Calculated properties

RPBE gives an ordered alloy with P on 1 of 8 N sites in AlN (P63mc) (wurtzite structure, neutral Al8N7P cell of symmetry P3m1, in shear on (10-10) along [-12-10], other stresses relaxed) a Cauchy shear stress at 21% shear strain of 12.1 GPa.
r2SCAN gives Si (Fd-3m) (sheared along [11-2] on (111) with all other stress components relaxed to a constant 2 GPa hydrostatic tension, stress and strain in excess of their hydrostatic values) a Cauchy shear stress at 1.4% shear strain of 0.83 GPa, a Cauchy shear stress at 3.5% shear strain of 2.01 GPa, a Cauchy shear stress at 7% shear strain of 3.84 GPa, a Cauchy shear stress at 10.5% shear strain of 5.41 GPa, a Cauchy shear stress at 14% shear strain of 6.66 GPa and a Cauchy shear stress at 17.5% shear strain of 7.57 GPa.